DFT results

We ran DFT-HSE06 on substitutional Ge on the Si site in PdTiSi (Pnma) (1 out of 8) (remark: doubtful: it includes the strain energy of another functional's geometry) and found that its substitution energy is 0.40 eV.
When PdPtHfMg (F4̄3m) is calculated with PET-OMat-S (machine-learned potential), the volume is 17.2 Å³ per atom.